Computed values

TiMnAlGa (I4/mmm)
functional: PBEsol
energy of mixing from TiMnAl2 and TiMnGa2 in the P4/mmm structure: -3.938 meV/atom
Poisson's ratio (Hill average): 0.255
longitudinal speed of sound in a polycrystal: 6.323 km/s
transverse speed of sound in a polycrystal: 3.624 km/s
elastic Debye temperature: 497.0 K